Relaxed structures from a DFT study of randomly placed Cl atoms on Al sites in TiAl (P4/mmm); 5.9 per 100 lattice sites, or 12% of the Al sites

They can include metastable forms, forms that only their symmetry keeps from distorting, and reference structures, such as a clean host or a free molecule. Many lattices were held, and may come from another functional. Learned potentials proposed many of the starting structures, and made any amorphous part.

A periodic cell (90 Al, 12 Cl and 102 Ti atoms), relaxed in PBEsol with the lattice free:
204
Lattice="-0.0029 11.1616 -8.1959 -14.0184 -2.8047 -4.1229 -5.6197 8.4429 12.392" pbc="T T T"
Ti -12.686 6.905 -10.413
Ti -7.025 9.749 -10.243
Cl -11.238 8.206 -9.009
Al -14.049 5.617 -8.21
Al -14.083 8.368 -8.186
Al -5.644 8.364 -8.17
Al -13.998 11.13 -8.213
Al -8.449 11.107 -8.156
Al -11.227 11.172 -8.159
Al -5.646 11.169 -8.159
Al -0.029 11.17 -8.179
Al -8.379 8.349 -8.145
Cl -11.14 5.788 -7.364
Ti -4.206 6.965 -6.153
Ti -4.21 9.768 -6.166
Ti -12.607 4.218 -6.078
Ti -9.774 4.19 -6.067
Ti -15.41 6.985 -6.142
Ti -6.986 6.961 -6.09
Ti -7.007 9.748 -6.081
Ti -15.424 9.786 -6.128
Ti -1.425 9.771 -6.148
Ti -7.011 12.54 -6.126
Ti -9.844 12.564 -6.129
Ti -4.209 12.564 -6.103
Ti -12.608 1.412 -6.022
Ti -7.004 4.188 -6.049
Ti -12.654 7.057 -5.997
Ti -12.647 9.828 -6.044
Ti -9.801 9.816 -6.005
Ti -9.726 7.053 -5.926
Al -14.037 -0.011 -4.095
Al -11.238 0.005 -4.064
Al -14.001 2.81 -4.096
Al -11.199 2.81 -4.073
Al -8.402 2.78 -4.067
Al -5.595 2.781 -4.082
Al -14.009 5.609 -4.076
Al -8.38 5.57 -4.058
Al -5.578 5.589 -4.064
Al -2.852 5.615 -4.053
Al -14.057 8.401 -4.062
Al -11.25 8.4 -4.083
Al -5.542 8.361 -4.079
Al -2.77 8.358 -4.089
Al -16.859 11.194 -4.09
Al -14.061 11.234 -4.089
Al -5.604 11.174 -4.06
Al -2.803 11.163 -4.086
Al -8.428 13.797 -4.094
Al -16.829 13.913 -4.052
Al -11.21 5.577 -4.045
Al -8.349 8.415 -4.02
Al -11.242 11.254 -4.049
Ti -12.658 -1.418 -2.129
Ti -9.808 -1.414 -2.135
Ti -15.412 1.373 -2.104
Ti -12.614 1.372 -2.082
Ti -4.219 1.392 -2.064
Ti -15.394 4.167 -2.092
Ti -12.596 4.175 -2.057
Ti -6.98 4.159 -2.051
Ti -4.184 4.187 -2.051
Ti -9.793 6.939 -2.114
Ti -9.994 9.645 -2.071
Ti -6.822 9.636 -2.06
Ti -15.464 9.823 -2.062
Ti -12.711 9.822 -2.09
Cl -8.413 11.237 -2.065
Ti -4.134 12.611 -2.085
Ti -6.822 12.829 -2.053
Ti -9.805 1.362 -2.036
Ti -7.015 1.366 -2.048
Ti -9.786 4.163 -2.032
Ti -6.96 6.923 -2.023
Ti -15.439 7.01 -2.01
Ti -12.605 7.009 -2.049
Ti -4.185 6.999 -1.96
Ti -4.121 9.782 -1.982
Ti -15.469 12.589 -2.035
Ti -12.724 12.645 -2.028
Ti -10.007 12.846 -2.043
Ti -12.607 15.4 -1.955
Ti -1.403 4.198 -1.927
Ti -1.398 7.013 -1.949
Ti -18.258 15.351 -1.895
Ti -15.438 15.341 -1.83
Al -13.997 2.737 -0.066
Al -16.802 5.547 -0.127
Al -13.998 5.571 -0.072
Al -14.034 8.438 -0.067
Al -11.352 11.208 -0.057
Al -8.406 14.149 -0.055
Al -2.829 0.019 0.021
Al -11.218 2.748 -0.033
Al -8.401 2.75 0.006
Al -5.599 2.767 0.001
Al -2.833 2.792 0.019
Al -11.17 5.585 -0.046
Al -8.399 5.558 -0.022
Al -5.608 5.553 0.023
Al -2.802 5.585 0.02
Al -8.418 8.274 -0.02
Al -16.888 8.371 -0.023
Al -11.233 8.412 -0.013
Al -5.619 8.389 0.04
Al -2.763 8.406 0.035
Al -16.853 11.173 0.04
Al -14.07 11.183 0.028
Al -5.508 11.249 -0.02
Al -2.787 11.212 0.026
Al -14.029 13.98 0.037
Al -5.626 14.073 0.044
Al -16.843 13.948 0.076
Al -11.212 14.061 0.051
Al -14.02 16.79 0.127
Cl -8.357 11.208 0.804
Cl -8.452 16.881 0.874
Ti -15.456 6.959 1.745
Ti -15.359 4.121 1.84
Ti -9.857 4.142 1.946
Ti -12.609 4.189 1.932
Ti -12.585 6.966 1.865
Ti -15.448 1.399 2.028
Ti -12.648 1.426 2.049
Ti -1.416 1.401 2.047
Ti -6.975 4.126 1.999
Ti -9.85 7.003 2.048
Ti -7.019 6.962 2.034
Ti -4.193 6.984 1.966
Ti -18.23 9.744 2.02
Ti -9.861 9.785 1.978
Ti -4.189 9.823 1.953
Ti -18.236 12.573 2.034
Ti -12.69 12.628 2.008
Ti -9.82 12.67 1.98
Ti -15.393 15.328 1.989
Ti -4.186 4.187 2.054
Ti -15.496 9.78 2.052
Ti -12.696 9.773 2.061
Ti -6.984 9.764 2.079
Ti -15.43 12.549 2.09
Ti -4.22 12.599 2.109
Ti -6.976 12.691 2.095
Ti -12.625 15.387 2.121
Ti -4.232 15.367 2.144
Ti -9.881 15.404 2.216
Ti -7.022 15.425 2.209
Ti -9.872 18.242 2.28
Cl -14.129 8.153 3.312
Cl -8.448 5.455 3.382
Cl -16.558 5.562 3.351
Cl -11.208 11.254 3.352
Al -14.052 2.834 4.073
Al -5.59 2.848 4.068
Al -2.774 2.811 4.092
Al -11.279 2.9 4.073
Al -5.503 5.618 4.075
Al -2.808 5.596 4.066
Al -11.353 5.651 4.077
Al -8.514 8.497 4.121
Al -5.635 11.26 4.112
Al -5.632 13.996 4.145
Al -11.2 8.345 4.156
Al -16.796 11.199 4.194
Al -8.355 11.178 4.174
Al -14.112 11.26 4.225
Al -13.945 13.982 4.186
Al -8.461 13.971 4.15
Al -11.24 14.056 4.221
Al -8.451 16.821 4.217
Al -5.656 16.784 4.179
Al -16.962 8.549 4.266
Cl -5.548 8.518 4.944
Cl -14.163 5.768 5.015
Ti -4.211 4.222 6.134
Ti -9.856 4.339 6.072
Ti -6.971 4.34 6.066
Ti -7.084 12.577 6.147
Ti -7.068 15.431 6.147
Ti -4.129 7.005 6.192
Ti -9.848 7.064 6.153
Ti -7.004 7.083 6.227
Ti -18.278 7.052 6.293
Ti -12.628 9.85 6.321
Ti -9.819 9.813 6.342
Ti -15.452 9.862 6.323
Ti -7.057 9.884 6.279
Ti -9.803 12.632 6.341
Ti -15.484 7.093 6.444
Ti -12.583 7.08 6.358
Ti -4.167 9.839 6.356
Cl -5.671 13.953 7.498
Al -16.86 5.618 8.238
Al -5.53 5.676 8.235
Al -11.275 5.645 8.269
Al -14.015 8.446 8.299
Al -11.198 8.413 8.324
Al -8.406 8.515 8.295
Al -5.625 11.151 8.336
Al -8.391 11.27 8.324
Al -5.662 8.413 8.36
Ti -7.002 7.102 10.414
Ti -7.049 9.866 10.411

A periodic cell (90 Al, 12 Cl and 102 Ti atoms), relaxed in PBEsol with the lattice free:
204
Lattice="-0.0097 8.3961 -12.3153 -13.9972 -2.7569 -4.0869 -5.6482 11.2123 8.2177" pbc="T T T"
Ti -12.559 6.983 -14.434
Ti -9.81 7.007 -14.356
Cl -13.995 8.36 -13.09
Al -13.991 5.566 -12.251
Al -8.425 5.606 -12.291
Al -11.219 5.653 -12.259
Al -8.403 8.403 -12.283
Al -5.621 8.441 -12.308
Al -2.83 8.391 -12.328
Al -16.668 11.188 -12.264
Al -11.139 8.405 -12.244
Ti -1.456 9.767 -10.35
Ti -4.2 9.803 -10.266
Ti -12.601 4.236 -10.183
Ti -9.812 4.231 -10.186
Ti -7.054 4.252 -10.196
Ti -15.407 7.048 -10.151
Ti -9.793 7.011 -10.184
Ti -7.007 7.02 -10.219
Ti -4.219 7.042 -10.218
Ti -1.455 7.05 -10.171
Ti -9.753 9.786 -10.18
Ti -6.983 9.796 -10.226
Ti -9.891 12.568 -10.167
Ti -15.498 12.65 -10.221
Ti -12.562 7.007 -10.112
Ti -12.525 9.794 -10.101
Ti -12.627 12.547 -10.148
Ti -15.416 9.887 -10.037
Al -14.085 14.135 -8.257
Al -14.009 2.846 -8.154
Al -11.214 2.839 -8.16
Al -8.417 2.847 -8.161
Al -14.014 5.605 -8.157
Al -8.401 5.621 -8.16
Al -5.599 5.606 -8.178
Al -2.808 5.686 -8.168
Al -13.986 8.303 -8.163
Al -8.372 8.407 -8.154
Al -5.579 8.39 -8.188
Al -2.781 8.449 -8.176
Al -5.549 11.104 -8.186
Al -8.388 11.227 -8.207
Al -2.833 11.234 -8.171
Al -16.996 11.283 -8.198
Al -16.809 14.022 -8.209
Al -11.278 14.04 -8.239
Al -11.188 5.617 -8.138
Al -16.822 8.418 -8.143
Al -11.167 8.416 -8.11
Al -11.109 11.22 -8.134
Al -8.548 14.055 -8.138
Cl -14.095 11.17 -7.552
Ti -6.931 12.707 -6.349
Ti -9.896 15.531 -6.26
Ti -9.799 1.414 -6.164
Ti -12.625 7.003 -6.154
Ti -15.469 9.796 -6.177
Ti -12.608 9.836 -6.156
Ti -6.92 9.768 -6.2
Ti -18.287 12.661 -6.156
Ti -15.47 12.653 -6.168
Ti -12.691 12.681 -6.226
Ti -4.237 15.346 -6.18
Ti -12.758 15.512 -6.243
Ti -12.59 1.427 -6.148
Ti -6.994 1.436 -6.142
Ti -12.616 4.23 -6.136
Ti -9.796 4.214 -6.112
Ti -6.998 4.228 -6.096
Ti -4.214 4.233 -6.095
Ti -15.408 4.251 -6.103
Ti -15.426 7.014 -6.125
Ti -9.768 7.005 -6.125
Ti -6.98 6.997 -6.131
Ti -4.202 7.01 -6.122
Ti -1.407 7.015 -6.127
Ti -9.745 9.827 -6.141
Ti -4.174 9.769 -6.125
Ti -4.164 12.537 -6.099
Ti -9.842 12.684 -6.139
Ti -15.489 15.444 -6.14
Ti -18.231 15.485 -6.067
Ti -7.122 15.474 -6.111
Ti -1.391 4.23 -6.047
Cl -8.241 11.339 -4.899
Cl -11.312 14.164 -4.871
Cl -16.859 11.209 -4.797
Al -13.996 0.046 -4.14
Al -11.198 0.004 -4.108
Al -8.413 0.028 -4.111
Al -13.988 2.843 -4.09
Al -11.2 2.805 -4.114
Al -8.4 2.785 -4.111
Al -5.606 2.823 -4.093
Al -2.809 2.823 -4.095
Al -0.014 2.802 -4.072
Al -11.214 5.544 -4.112
Al -16.806 5.644 -4.06
Al -8.404 5.629 -4.065
Al -5.587 5.618 -4.082
Al -2.804 5.62 -4.079
Al -13.995 5.66 -4.063
Al -8.315 8.386 -4.095
Al -5.597 8.406 -4.084
Al -2.802 8.395 -4.069
Al -14.144 8.469 -4.072
Al -5.546 11.165 -4.096
Al -11.302 11.253 -4.101
Al -5.701 13.914 -4.141
Al -14.166 14.014 -4.06
Al -8.407 14.147 -4.11
Al -8.601 16.841 -4.106
Al -11.307 16.945 -4.086
Al -16.85 8.368 -4.035
Al -13.95 11.241 -4.041
Al -16.877 14.118 -4.037
Cl -5.697 16.908 -3.381
Cl -11.281 8.454 -3.334
Ti -9.77 4.124 -2.153
Ti -7.024 -1.349 -2.057
Ti -12.556 1.437 -2.102
Ti -9.8 1.388 -2.053
Ti -7.018 1.421 -2.057
Ti -4.226 1.43 -2.074
Ti -1.431 1.411 -2.057
Ti -15.399 1.458 -2.118
Ti -15.426 4.195 -2.072
Ti -12.59 4.161 -2.063
Ti -6.99 4.194 -2.112
Ti -4.206 4.209 -2.052
Ti -1.412 4.204 -2.059
Ti -6.964 7.015 -2.059
Ti -9.758 7.063 -2.094
Ti -9.915 12.612 -2.13
Ti -4.318 12.558 -2.096
Ti -7.088 15.423 -2.066
Ti -15.462 7.039 -1.987
Ti -12.624 7.014 -1.966
Ti -4.197 7.012 -2.038
Ti -6.989 9.779 -2.002
Ti -4.221 9.797 -1.999
Ti -9.816 9.88 -1.986
Ti -7.04 12.563 -2.022
Ti -9.942 15.502 -2.032
Ti -18.27 9.819 -1.904
Ti -15.447 9.82 -1.932
Ti -12.678 9.878 -1.927
Ti -12.686 12.639 -1.939
Ti -18.267 12.662 -1.921
Ti -15.441 12.653 -1.926
Cl -11.047 5.578 -0.691
Cl -8.535 14.016 -0.741
Cl -14.008 5.553 -0.574
Al -0.021 0.081 -0.029
Al -8.411 2.736 0.009
Al -5.635 2.839 0.015
Al -2.806 2.796 -0.019
Al -16.954 5.604 0.048
Al -5.554 5.598 -0.027
Al -2.811 5.597 -0.012
Al -16.859 8.414 0.04
Al -5.636 8.391 0.038
Al -8.43 8.487 0.012
Al -16.855 11.242 0.034
Al -8.429 11.173 0.03
Al -5.644 11.24 0.037
Al -11.214 11.274 0.027
Al -11.338 14.054 0.033
Al -13.979 2.71 0.143
Al -11.222 2.691 0.069
Al -14.042 8.518 0.056
Al -11.212 8.53 0.08
Al -14.049 11.253 0.055
Al -5.681 14.004 0.089
Al -5.667 16.759 0.056
Cl -8.531 5.634 0.816
Ti -4.143 4.175 2.002
Ti -4.171 7.022 2.018
Ti -18.251 9.833 2.046
Ti -7.019 4.193 2.12
Ti -18.27 7.033 2.062
Ti -7.019 7.044 2.092
Ti -15.503 7.071 2.068
Ti -12.663 7.083 2.09
Ti -15.463 9.848 2.054
Ti -7.039 9.818 2.107
Ti -4.259 9.789 2.079
Ti -12.65 9.863 2.078
Ti -9.837 9.889 2.099
Ti -7.041 12.605 2.137
Ti -9.873 7.113 2.196
Ti -9.859 12.64 2.156
Cl -5.564 5.598 3.417
Al -16.87 8.419 4.102
Al -8.443 8.45 4.112
Al -14.087 8.476 4.083
Al -11.298 8.491 4.107
Al -8.459 11.246 4.123
Al -5.661 11.21 4.139
Al -11.277 11.257 4.117
Al -5.667 8.485 4.159
Ti -7.106 9.85 6.113
Ti -9.886 9.885 6.14

A periodic cell (90 Al, 12 Cl and 102 Ti atoms), relaxed in PBEsol with the lattice free:
204
Lattice="11.2081 8.4128 -4.1002 -5.6127 11.2159 8.1737 8.4316 -2.8335 12.3107" pbc="T T T"
Ti 9.84 7.004 -2.085
Ti 9.837 9.801 -2.083
Al 8.418 5.576 -0.068
Al 5.615 8.355 -0.058
Al 11.252 8.399 -0.053
Al 2.799 2.81 -0.022
Al 5.612 5.565 -0.046
Al 8.468 8.368 -0.048
Al 8.464 11.198 -0.021
Ti 4.205 6.975 1.922
Ti 7.046 6.952 1.909
Ti 7.062 9.712 1.893
Ti 4.287 9.771 1.93
Ti 6.873 12.411 1.938
Ti 6.813 15.62 1.94
Ti 1.415 1.398 1.982
Ti 4.196 1.392 2
Ti 1.435 4.191 2.023
Ti 4.226 4.186 1.961
Ti 7.021 4.187 2.002
Ti 9.8 4.235 2.006
Ti 1.412 6.969 1.981
Ti 9.832 6.988 1.971
Ti 12.604 7.032 2.026
Ti 9.857 9.726 1.971
Ti 12.625 9.82 2.026
Ti 10.009 12.439 1.954
Cl 8.415 14.031 2.132
Al 0.069 2.759 4.039
Al 2.839 2.789 4.043
Al 5.612 2.798 4.042
Al 8.406 2.803 4.047
Al 5.633 5.534 4.024
Al 2.869 5.593 4.037
Al 14.019 5.632 4.049
Al 2.806 8.313 4.024
Al 0.062 8.436 4.029
Al 8.416 11.057 4.042
Al 5.479 13.983 4.031
Al 2.71 14.077 4.016
Al 5.601 16.812 4.04
Al 2.788 0.013 4.055
Al 0.051 5.587 4.079
Al 8.394 5.617 4.074
Al 11.195 5.628 4.068
Al 8.489 8.354 4.053
Al 11.21 8.401 4.07
Al 13.96 8.424 4.061
Al 11.224 11.211 4.084
Al 5.717 11.258 4.063
Cl 5.69 8.376 4.872
Cl 2.806 11.208 4.862
Cl 8.433 13.998 4.941
Ti -1.182 7.174 6.044
Ti 4.198 1.418 6.069
Ti 7.015 1.408 6.059
Ti 1.508 4.185 6.078
Ti 4.239 4.183 6.11
Ti 7.016 4.188 6.106
Ti 9.793 4.217 6.131
Ti 12.597 4.225 6.093
Ti 1.511 6.982 6.097
Ti 12.592 6.988 6.051
Ti 15.379 7.016 6.124
Ti 9.833 9.761 6.144
Ti 12.595 9.827 6.068
Ti -1.393 9.854 6.091
Ti -1.44 12.613 6.143
Ti 6.96 12.554 6.148
Ti 1.424 15.35 6.095
Ti 4.197 15.419 6.097
Ti 6.958 15.462 6.127
Ti 9.866 15.477 6.138
Ti 7.003 18.251 6.052
Ti 4.223 6.93 6.17
Ti 9.827 6.993 6.177
Ti 1.363 9.746 6.167
Ti 4.245 9.791 6.223
Ti 9.867 12.545 6.197
Ti 1.325 12.612 6.179
Ti 4.196 12.654 6.208
Ti 7.087 6.947 6.258
Ti 7.097 9.803 6.257
Al 11.149 2.785 8.144
Al 0.132 5.581 8.139
Al 2.814 8.377 8.149
Al -2.802 8.504 8.103
Al -2.819 11.229 8.125
Al -0.022 11.195 8.141
Al -0.013 14.008 8.139
Al 2.77 14.025 8.129
Al 11.213 14.037 8.133
Al 5.606 16.84 8.133
Al 8.386 16.84 8.113
Al 8.5 -0.038 8.165
Al 2.842 2.787 8.179
Al 5.623 2.845 8.162
Al 8.388 2.766 8.181
Al 2.846 5.57 8.181
Al 5.634 5.57 8.187
Al 8.442 5.555 8.21
Al 11.261 5.593 8.191
Al 14.004 5.591 8.159
Al 16.793 5.603 8.198
Al -0.003 8.382 8.168
Al 5.622 8.395 8.237
Al 8.455 8.402 8.246
Al 11.202 8.4 8.205
Al 16.912 8.392 8.226
Al 2.775 11.202 8.183
Al 5.606 11.211 8.161
Al 8.424 11.218 8.206
Al 11.259 11.167 8.172
Al 14.052 11.254 8.185
Al 5.614 14.042 8.151
Al 8.384 14.044 8.159
Cl 14.083 2.664 8.868
Cl 5.679 0.02 8.953
Cl 14.11 8.396 9.013
Ti 9.804 12.677 10.048
Ti 4.133 9.781 10.127
Ti 4.136 12.698 10.088
Ti 12.71 12.707 10.056
Ti 9.778 15.464 10.126
Ti 9.829 1.383 10.233
Ti 4.25 4.17 10.225
Ti 7.025 4.158 10.23
Ti 9.815 4.165 10.226
Ti 1.424 6.997 10.229
Ti 4.214 6.956 10.213
Ti 7.021 6.95 10.177
Ti 9.853 6.963 10.21
Ti -1.429 9.839 10.189
Ti 1.345 9.796 10.167
Ti 7.019 9.811 10.215
Ti 1.365 12.61 10.18
Ti 7.03 12.678 10.197
Ti 6.974 15.46 10.164
Ti 7.036 -1.468 10.306
Ti 12.602 1.301 10.278
Ti 4.192 1.438 10.255
Ti 7.067 1.417 10.321
Ti 1.459 4.198 10.253
Ti 12.611 4.162 10.251
Ti 15.47 4.168 10.284
Ti 12.627 6.932 10.309
Ti 9.846 9.841 10.29
Ti 12.634 9.847 10.284
Ti 15.498 6.928 10.352
Ti 15.504 9.83 10.365
Cl 5.49 11.27 11.457
Cl 11.299 11.481 11.526
Al 2.849 5.605 12.217
Al 5.534 8.327 12.199
Al -0.018 8.44 12.23
Al 2.8 8.435 12.208
Al -0.036 11.222 12.234
Al 2.681 11.225 12.21
Al 8.302 14.042 12.243
Al 5.555 14.139 12.238
Al 14.032 14.078 12.203
Al 11.184 16.789 12.178
Al 8.433 -0.024 12.288
Al 5.625 2.757 12.331
Al 8.445 2.757 12.304
Al 11.236 2.752 12.26
Al 8.423 5.461 12.272
Al 5.653 5.58 12.279
Al 11.217 5.564 12.283
Al 11.294 8.339 12.289
Al 14.025 8.358 12.271
Al 14.147 11.203 12.306
Al 8.432 11.338 12.294
Cl 8.441 8.252 13.003
Cl 10.996 13.836 13.155
Ti 4.153 6.979 14.198
Ti 1.407 7.051 14.191
Ti 6.952 9.743 14.204
Ti -1.443 9.822 14.23
Ti 1.373 9.814 14.236
Ti 4.12 9.838 14.222
Ti 9.763 9.893 14.229
Ti 6.877 12.579 14.196
Ti 4.239 4.214 14.344
Ti 7.008 6.892 14.349
Ti 12.59 9.702 14.311
Ti 12.521 12.492 14.35
Ti 4.136 12.641 14.302
Ti 12.617 15.364 14.331
Ti 9.775 15.58 14.287
Ti 7.091 1.351 14.351
Ti 7.046 4.137 14.384
Ti 9.926 6.913 14.366
Ti 9.476 12.873 14.773
Cl 5.522 8.348 15.61
Al 2.657 8.428 16.346
Al 8.461 8.359 16.343
Al 8.304 10.975 16.348
Al 5.599 11.259 16.323
Al 5.615 5.456 16.399
Al 11.353 14.044 16.418
Al 14.009 16.792 16.367
Ti 4.172 7.079 18.435
Ti 4.18 9.828 18.468
